At the PBEsol on HSE06 geometries level, substitutional rhenium in Si (charge 0, spin 1/2, about D2d symmetry, nucleus: Si with 4 Si at 2.35 to 2.36 Å, 4.51 Å from the atom with the most spin, mean of 8 alike) (remark: another electronic state than HSE06's; not a gapped ground state in this method; the isotropic part lacks core polarization) shows an isotropic ²⁹Si hyperfine coupling a of 0.11 MHz and an axial ²⁹Si hyperfine coupling b (A∥ = a + 2b) of 0.08 MHz.